Computed values

1. amorphous Si3N4 with 4.3 NH2 and 4.3 NH per nm², carrying the product of N-H* + Mo(NMe2)4 → N-Mo(NMe2)3* + HNMe2, H2 adsorbed, 1.16 nm² cell: r²SCAN+rVV10 (remark: not checked against measurements; one patch of a glass that a learned potential made; the reference surface relaxed to a lower form; the slab has a lower form) energy of molecular adsorption, with negative values meaning bound -0.15 eV
2. methylated amorphous SiO₂ with 2.8 × 10¹⁴ Si-CH₃/cm² and 1.4 × 10¹⁴ OH/cm² (SiOCH model), aniline adsorbed, 1.45 nm² cell: HSE06-D3(BJ)//r²SCAN+rVV10 (remark: not checked against measurements; one patch of a glass that a learned potential made; the slab may have a lower form) energy of molecular adsorption, with negative values meaning bound -1.05 eV
3. clean (0001) facet of Ru, ethanol adsorbed, 1.01 nm² cell: optB88-vdW//r²SCAN+rVV10 (remark: not checked against measurements) energy of molecular adsorption, with negative values meaning bound -0.85 eV
4. clean (110) facet of W, HfCl4 adsorbed on a full inhibitor layer of ethanethiol (bound by EtSH → C2H5S* + ½ H2; 6.1 per nm²), 1.48 nm² cell: rev-vdW-DF2//r²SCAN+rVV10 (remark: not checked against measurements) energy of molecular adsorption, with negative values meaning bound -0.26 eV
5. a-HfO₂ with a surface OH coverage of 6.7 per nm², butyltrihydroxysilane adsorbed, 1.19 nm² cell: rev-vdW-DF2//r²SCAN+rVV10 (remark: not checked against measurements; one patch of a glass that a learned potential made) energy of molecular adsorption, with negative values meaning bound -1.64 eV
6. a-Al₂O₃ with a surface OH coverage of 7.2 per nm², Mo(C6H6)2 adsorbed on a full inhibitor layer of (dimethylamino)trimethylsilane (bound by SiMe3(NMe2) + H* → SiC3H9* + C2H7N; 2.7 per nm²), 1.11 nm² cell: r²SCAN+rVV10 (remark: not checked against measurements; a structure isn't fully relaxed; one patch of a glass that a learned potential made; the slab has a lower form) energy of molecular adsorption, with negative values meaning bound -0.63 eV
7. bare TiN(100) slab, tetrakis(dimethylamido)molybdenum adsorbed on a full inhibitor layer of bis(dimethylamino)dimethylsilane (bound by SiMe2(NMe2)2 → SiC4H12N* + C2H6N*; 1.1 per nm²), 1.78 nm² cell: rev-vdW-DF2//r²SCAN+rVV10 (remark: not checked against measurements; its electronic state is in doubt) energy of molecular adsorption, with negative values meaning bound -0.61 eV